Simulation summary

* cation-ordered rock-salt Li₃NbO₄: evGW@r²SCAN energy at which optical absorption first reaches 10 per micrometre 7.403 eV, 589 nm reflectivity 9.367 %, 589 nm refractive index 1.882, extinction coefficient at 589 nm 0.000, 193 nm refractive index 2.253, extinction coefficient at 193 nm 0.000
* cubic AgBC₄N₄ [P4̄3m, no. 215], (001) plane strained biaxially by -0.8%: HSE12 energy at which optical absorption first reaches 10 per micrometre 6.576 eV, 589 nm reflectivity 4.864 %, 589 nm refractive index 1.566, extinction coefficient at 589 nm 0.000, 193 nm refractive index 2.077, extinction coefficient at 193 nm 0.005
* orthorhombic Sc₂VAsO₈ [Amm2, no. 38], (001) plane strained biaxially by +1.5%: HSE energy at which optical absorption first reaches 10 per micrometre 5.486 eV, 589 nm reflectivity 9.540 %, 589 nm refractive index 1.894, extinction coefficient at 589 nm 0.000, 193 nm refractive index 1.988, extinction coefficient at 193 nm 0.630
* orthorhombic Pb₃CdSe₄ [Amm2, no. 38], under an applied pressure of 1 GPa: TASK energy at which optical absorption first reaches 10 per micrometre 2.333 eV, 589 nm reflectivity 36.59 %, 589 nm refractive index 4.058, 193 nm refractive index 1.170, extinction coefficient at 193 nm 1.983
* trigonal K₂SrPbSi₂O₇ [P3, no. 143]: HSE energy at which optical absorption first reaches 10 per micrometre 5.145 eV, 589 nm reflectivity 7.231 %, 589 nm refractive index 1.736, extinction coefficient at 589 nm 0.000, 193 nm refractive index 2.063, extinction coefficient at 193 nm 0.587
* MgIn2S4 [I422], at 4 GPa: HSE energy at which optical absorption first reaches 10 per micrometre 3.406 eV, 589 nm reflectivity 23.09 %, 589 nm refractive index 2.849, extinction coefficient at 589 nm 0.054, 193 nm refractive index 2.340, extinction coefficient at 193 nm 1.700
* perovskite YScO₃, ε_[001] = -2%, uniaxial: evGW0@r²SCAN energy at which optical absorption first reaches 10 per micrometre 7.544 eV, 589 nm reflectivity 10.28 %, 589 nm refractive index 1.944, extinction coefficient at 589 nm 0.000, 193 nm refractive index 2.298, extinction coefficient at 193 nm 0.000
* anatase TiO2 [I41/amd], -1.5% uniaxial strain along [100], other dimensions held: MS0 energy at which optical absorption first reaches 10 per micrometre 3.555 eV, 589 nm reflectivity 19.32 %, 589 nm refractive index 2.568, extinction coefficient at 589 nm 0.000, 193 nm refractive index 1.897, extinction coefficient at 193 nm 1.100 [lab value: unstrained TiO2 (anatase, I41/amd): refractive index 2.55 (powder)]
* rhombohedral CuNbO₃ [R3̄, no. 148]: r²SCAN energy at which optical absorption first reaches 10 per micrometre 1.411 eV, 589 nm reflectivity 42.93 %, 589 nm refractive index 3.439, extinction coefficient at 589 nm 2.097, 193 nm refractive index 1.970, extinction coefficient at 193 nm 1.393
* Zr2SOH2Br2 [Pm], +3.6% shear strain between [100] and [010]: mTASK energy at which optical absorption first reaches 10 per micrometre 3.707 eV, 589 nm reflectivity 16.56 %, 589 nm refractive index 2.373, extinction coefficient at 589 nm 0.000, 193 nm refractive index 2.500, extinction coefficient at 193 nm 1.640
* chalcopyrite AgInSe₂, ε_[001] = +1.6%, uniaxial: HSE energy at which optical absorption first reaches 10 per micrometre 2.533 eV, 589 nm reflectivity 21.65 %, 589 nm refractive index 2.703, extinction coefficient at 589 nm 0.295, 193 nm refractive index 2.254, extinction coefficient at 193 nm 1.525 [lab value: unstrained AgInSe2 (chalcopyrite, I-42d): refractive index 2.62 (at 10600 nm)]
* tetragonal Ba₃In₂O₆ [I4/mmm, no. 139], (001) plane strained biaxially by -2.4%: SCAN0 energy at which optical absorption first reaches 10 per micrometre 4.223 eV, extinction coefficient at 589 nm 0.000, 193 nm refractive index 2.235, extinction coefficient at 193 nm 0.291
* trigonal CsInBiH [P3m1, no. 156], (0001) plane strained biaxially by -1%: sX-LDA energy at which optical absorption first reaches 10 per micrometre 1.738 eV, 589 nm reflectivity 31.13 %, 589 nm refractive index 3.384, extinction coefficient at 589 nm 0.661, 193 nm refractive index 0.749, extinction coefficient at 193 nm 1.621
* SrZnF4 [I41/a], +0.5% biaxial strain in the (100) plane: GGA-PBEsol energy at which optical absorption first reaches 10 per micrometre 6.173 eV, 589 nm reflectivity 4.580 %, 589 nm refractive index 1.545, extinction coefficient at 589 nm 0.000, 193 nm refractive index 1.731, extinction coefficient at 193 nm 0.178 [lab value: unstrained SrZnF4 (I41/a): refractive index 1.455 (at 589 nm, mean index of uniaxial crystal)]
* HfOI2 [R3m], at 1 GPa: HSE06+D3 energy at which optical absorption first reaches 10 per micrometre 3.511 eV, 589 nm reflectivity 22.86 %, 589 nm refractive index 2.824, extinction coefficient at 589 nm 0.148, 193 nm refractive index 2.209, extinction coefficient at 193 nm 1.472
* monoclinic BaTeF₆ [C2, no. 5]: HSE energy at which optical absorption first reaches 10 per micrometre 6.020 eV, 589 nm reflectivity 5.824 %, 589 nm refractive index 1.636, extinction coefficient at 589 nm 0.000, 193 nm refractive index 1.901, extinction coefficient at 193 nm 0.566
* tetragonal Rb₃CrO₄ [I4̄2m, no. 121]: r²SCAN energy at which optical absorption first reaches 10 per micrometre 2.970 eV, 589 nm reflectivity 9.695 %, 589 nm refractive index 1.892, extinction coefficient at 589 nm 0.131, 193 nm refractive index 2.009, extinction coefficient at 193 nm 1.064
* hexagonal ordered In₀.₂₅Al₀.₇₅Te [P6₃mc, no. 186]: B1WC energy at which optical absorption first reaches 10 per micrometre 2.949 eV, 589 nm reflectivity 26.38 %, 589 nm refractive index 3.112, extinction coefficient at 589 nm 0.011, 193 nm refractive index 1.394, extinction coefficient at 193 nm 2.660
* monoclinic Na₄Y₂ScInS₈ [C2/m, no. 12], (100) plane strained biaxially by +3%: r²SCAN energy at which optical absorption first reaches 10 per micrometre 3.000 eV, 589 nm reflectivity 18.98 %, 589 nm refractive index 2.542, extinction coefficient at 589 nm 0.069, 193 nm refractive index 2.190, extinction coefficient at 193 nm 1.667
* orthorhombic Y₂Ga₄ScAlN₈ [Amm2, no. 38], ε_[001] = -1%, uniaxial: GGA-PBEsol energy at which optical absorption first reaches 10 per micrometre 3.158 eV, 589 nm reflectivity 24.18 %, 589 nm refractive index 2.933, extinction coefficient at 589 nm 0.070, 193 nm refractive index 2.050, extinction coefficient at 193 nm 1.979
* monoclinic Na₂Se₅ [C2/m, no. 12], +0.75% [001]/[010] shear strain: GGA-PBEsol energy at which optical absorption first reaches 10 per micrometre 0.848 eV, 589 nm reflectivity 48.63 %, 589 nm refractive index 3.859, extinction coefficient at 589 nm 2.537, 193 nm refractive index 1.506, extinction coefficient at 193 nm 1.427
* tetragonal Ba₂Ca₄TiO₈ [I4/mmm, no. 139]: GGA-PBEsol energy at which optical absorption first reaches 10 per micrometre 3.502 eV, 589 nm reflectivity 14.13 %, 589 nm refractive index 2.204, extinction coefficient at 589 nm 0.000, 193 nm refractive index 2.224, extinction coefficient at 193 nm 0.912
* rhombohedral Zn₃Al₂S₅Se [R3, no. 146], (0001) plane strained biaxially by +3%, remaining dimensions unchanged: r²SCAN energy at which optical absorption first reaches 10 per micrometre 3.893 eV, 589 nm reflectivity 17.21 %, 589 nm refractive index 2.418, extinction coefficient at 589 nm 0.000, 193 nm refractive index 2.369, extinction coefficient at 193 nm 1.608
* monoclinic In₃PAsSb [Pm, no. 6], ε_[100] = -3.6%, uniaxial: B1WC (remark: doubtful) energy at which optical absorption first reaches 10 per micrometre 1.933 eV, 589 nm reflectivity 36.66 %, 589 nm refractive index 3.942, extinction coefficient at 589 nm 0.686, 193 nm refractive index 1.206, extinction coefficient at 193 nm 2.502
* Ti4Co3IrP4 [P-43m], on the lattice of Ti4Co3IrAs4: TASK energy at which optical absorption first reaches 10 per micrometre 2.237 eV, 589 nm reflectivity 47.56 %, 589 nm refractive index 5.438, extinction coefficient at 589 nm 0.193, 193 nm refractive index 2.020, extinction coefficient at 193 nm 2.019
* hexagonal CoGaO₃ [P6₃/mmc, no. 194]: HSE energy at which optical absorption first reaches 10 per micrometre 4.287 eV, 589 nm reflectivity 14.85 %, 589 nm refractive index 2.254, extinction coefficient at 589 nm 0.000, 193 nm refractive index 2.289, extinction coefficient at 193 nm 1.544
* trigonal HgZn₅S₅Se [P3m1, no. 156], ε_[0001] = -1.6%, uniaxial: HSE energy at which optical absorption first reaches 10 per micrometre 4.104 eV, 589 nm reflectivity 17.77 %, 589 nm refractive index 2.458, extinction coefficient at 589 nm 0.006, 193 nm refractive index 2.801, extinction coefficient at 193 nm 1.291
* trigonal Sn₃HfS₃Se₅ [P3m1, no. 156]: HLE17 energy at which optical absorption first reaches 10 per micrometre 1.996 eV, 589 nm reflectivity 32.54 %, 589 nm refractive index 3.560, extinction coefficient at 589 nm 0.562, 193 nm refractive index 2.027, extinction coefficient at 193 nm 2.224
* rhombohedral CaZnCdTeO₆ [R3, no. 146]: SCAN energy at which optical absorption first reaches 10 per micrometre 3.984 eV, 589 nm reflectivity 11.53 %, 589 nm refractive index 2.028, extinction coefficient at 589 nm 0.000, 193 nm refractive index 2.203, extinction coefficient at 193 nm 0.461
* triclinic SrVSbO₆ [P1, no. 1]: r²SCAN energy at which optical absorption first reaches 10 per micrometre 2.773 eV, 589 nm reflectivity 17.28 %, 589 nm refractive index 2.421, extinction coefficient at 589 nm 0.049, 193 nm refractive index 1.953
* cubic CaHF [F4̄3m, no. 216]: WC energy at which optical absorption first reaches 10 per micrometre 4.927 eV, 589 nm reflectivity 7.679 %, 589 nm refractive index 1.767, extinction coefficient at 589 nm 0.000, 193 nm refractive index 2.117, extinction coefficient at 193 nm 0.554
* orthorhombic Al₄CO₄ [Cmc2₁, no. 36], +2.25% [010]/[100] shear strain: r²SCAN energy at which optical absorption first reaches 10 per micrometre 5.652 eV, 589 nm reflectivity 8.339 %, 589 nm refractive index 1.812, extinction coefficient at 589 nm 0.000, 193 nm refractive index 2.276, extinction coefficient at 193 nm 0.395 [lab value: unstrained Al4CO4 (orthorhombic): refractive index 1.985 (at 589 nm, least principal value)]